{"compound": "K3ZnCl5 (potassium zinc chloride)", "space_group": "I4/mcm", "method": "r²SCAN+rVV10", "EFG tensor eigenvalue Vzz for Zn [×10²¹ V/m²]": -1.36, "EFG asymmetry parameter η at the Zn site": 0.00, "absolute value of eQV_zz/h at the zinc nucleus [MHz]": 4.00, "highest NQR transition frequency for Zn [MHz]": 1.20}
{"compound": "Co-Rh compound CoRh3", "space_group": "P-6m2", "method": "r2SCAN", "EFG tensor eigenvalue Vzz for Co [×10²¹ V/m²]": -0.85, "EFG asymmetry parameter η at the Co site": 0.00, "absolute value of eQV_zz/h at the cobalt nucleus [MHz]": 8.61, "highest NQR transition frequency for Co [MHz]": 1.85}
{"compound": "Y-Co-Ga compound Y2Co2Ga", "space_group": "C2/c", "method": "r2SCAN", "single-crystal elastic constant C11 [GPa]": 136, "single-crystal elastic constant C12 [GPa]": 66.2, "single-crystal elastic constant C13 [GPa]": 66.5, "single-crystal elastic constant C22 [GPa]": 105, "single-crystal elastic constant C23 [GPa]": 61.0, "single-crystal elastic constant C33 [GPa]": 140}
{"compound": "C17H14S", "space_group": "P-1", "method": "HSE06", "calculated lowest direct bandgap [eV]": 4.18, "calculated electronic band gap Eg with SOC included [eV]": 4.00}
{"compound": "Ba-Zn-In compound Ba2ZnIn7", "space_group": "P-4m2", "method": "r2SCAN", "imaginary part of the interband dielectric function at 0.5 eV": 42, "imaginary part of the interband dielectric function at 0.75 eV": 24, "imaginary part of the interband dielectric function at 1 eV": 23, "imaginary part of the interband dielectric function at 1.25 eV": 23, "imaginary part of the interband dielectric function at 1.5 eV": 28, "imaginary part of the interband dielectric function at 2 eV": 25}
{"compound": "Zn3BeO4 (zinc beryllium oxide)", "space_group": "Pmn2_1", "method": "r2SCAN", "hole effective mass along [100] [m₀]": 1.1, "hole mass along the b-axis [m₀]": 2.4, "hole effective mass along the c axis [m₀]": 3.2}
{"compound": "TiCrC2", "space_group": "P63/mmc", "method": "r2SCAN", "total magnetic moment per atom [μB/atom]": 0.00}
{"compound": "Fe2AuCl6 (iron gold chloride)", "space_group": "C2", "method": "r²SCAN+U+rVV10", "total magnetic moment per atom [μB/atom]": 0.11}
{"compound": "Nb-W-Ir compound Nb6WIr", "space_group": "Amm2", "method": "r2SCAN", "D(EF) with spin-orbit interaction [per eV per atom]": 0.52, "cohesive energy with SOC [eV/atom]": 6.74}
{"compound": "Zn3(AsO4)2 (zinc arsenate)", "space_group": "P2_1/c", "method": "r2SCAN", "3d-projected electron count per Zn site in the occupied bands": 9.9, "occupied Zn 3d band centre relative to the VBM [eV]": -4.09, "4s-projected electron count per As site in the occupied bands": 0.5, "occupied As 4s band centre relative to the VBM [eV]": -8.91, "4p-projected electron count per As site in the occupied bands": 1.2, "occupied As 4p band centre relative to the VBM [eV]": -4.96}
{"compound": "Ti2Y2KO5S2", "space_group": "P4/mmm", "method": "r2SCAN", "imaginary part of the interband dielectric function at 3 eV": 0.06, "imaginary part of the interband dielectric function at 5 eV": 4.3}
{"compound": "Fr2MnFe(CN)6", "space_group": "Fm-3m", "method": "r2SCAN", "Mn local moment [Bohr magnetons]": 4.23, "Fe local moment [Bohr magnetons]": 0.06}
{"compound": "Ba2Ag3ZnSb4", "space_group": "P-4m2", "method": "r²SCAN+rVV10", "unscreened Drude plasma energy [eV]": 4.23, "minimum unscreened ħω_p over polarizations [eV]": 0.59, "energy of the lowest-lying plasmon [eV]": 11.32, "absorptance averaged over the solar spectrum in the opaque limit [%]": 51, "T_lum (film thickness 10 nm) [%]": 29, "width of the hyperbolic region [eV]": 0.85}
{"compound": "ScSi4B18C", "space_group": "C2/m", "method": "r2SCAN", "bulk modulus B0 [GPa]": 184}
{"compound": "Heusler ScCu2Ga", "space_group": "Fm-3m", "method": "r2SCAN", "CIE L*": 75, "a*": -1, "CIELAB b*": 5, "CIELAB chroma C*": 5}
{"compound": "Mn2Ca2Si2C", "space_group": "I4/mmm", "method": "r²SCAN+rVV10", "EFG tensor eigenvalue Vzz for Ca [×10²¹ V/m²]": -1.41, "EFG asymmetry parameter η at the Ca site": 0.00, "absolute value of eQV_zz/h at the calcium nucleus [MHz]": 1.39, "highest NQR transition frequency for Ca [MHz]": 0.297, "EFG tensor eigenvalue Vzz for Mn [×10²¹ V/m²]": -6.51, "EFG asymmetry parameter η at the Mn site": 0.29}